Calculated properties

crystal	symmetry	theory	result
monoclinic Y6GeTe2Se3	#12	r2SCAN+rVV10	Re(ε) at 633 nm 2.9; optical dielectric constant (imaginary part, 633 nm) 4.6
trigonal HgScNpO6	#149	r2SCAN shifted to the HSE06 gap + spin-orbit coupling	long-wavelength index of refraction 2.27; optical dielectric constant 5.17; 589 nm refractive index 2.41; birefringence in the long-wavelength limit 0.185; birefringence at a wavelength of 589 nm 0.228; direct absorption onset at α = 1 μm⁻¹ 2.48 eV
orthorhombic RbPdUS3	#63	r2SCAN+rVV10	CBM effective mass 6.90 m_e
cubic barium hexaboride	#221	r2SCAN	absorption cross section per particle volume (C_abs/V) for a small sphere immersed in water, 400 to 700 nm 5.4 μm²/μm³; absorption cross section per particle volume (C_abs/V) for a small sphere immersed in water, 700 to 1350 nm 0.12 μm²/μm³
triclinic LiAuI3	#2	r2SCAN+rVV10	formation energy per atom -0.52 eV per atom
orthorhombic BaPt2Ga4	#71	r2SCAN	incompressibility 91 GPa
tetragonal LiNiInF6	#102	HSE06	calculated E_g (direct) 5.65 eV
orthorhombic ZrAgAu	#44	r2SCAN	average volume per atom 18.7 Å³ per atom
Rb3IrO6	P4/mnc	r2SCAN	average Rb Bader charge 0.89 e; average Ir Bader charge 2.70 e; average O Bader charge -0.89 e
GaSe2	Pm	HSE06	calculated electronic band gap 0.80 eV
trigonal AcAlPuO6	#149	r2SCAN+U	Pu 6d electron count per atom (filled states) 1.5; occupied Pu 6d band center relative to the valence band maximum -3.83 eV; Pu 5f electron count per atom (filled states) 4.7; occupied Pu 5f band center relative to the valence band maximum -1.96 eV; O 2p electron count per atom (filled states) 4.7; occupied O 2p band center relative to the valence band maximum -2.66 eV
γ-Ca2SiO4	Pnma	r2SCAN	B/G 1.87; longitudinal acoustic velocity 7.53 km/s; S-wave velocity V_S 4.21 km/s; Debye sound velocity v_D 4.69 km/s; T_D 583 K; minimum lattice contribution to the thermal conductivity 1.6 W m-1 K-1
BiSn4Te2Se	P2/m	r2SCAN+rVV10	formation energy per atom -0.19 eV per atom
monoclinic Ta2V4Si3C3	#15	r2SCAN	interband contribution to ε_2 at 3 eV 14; interband contribution to ε_2 at 5 eV 13
orthorhombic Pr3NiGa10	#47	r2SCAN	electronic density of states at the Fermi level N(E_F) 0.25 per eV per atom
triclinic C18H8B2N4S4	#2	r2SCAN+rVV10	energy above the convex hull 424 meV per atom; cohesive energy of the solid 5.45 eV per atom; mass density 1.59 g/cm3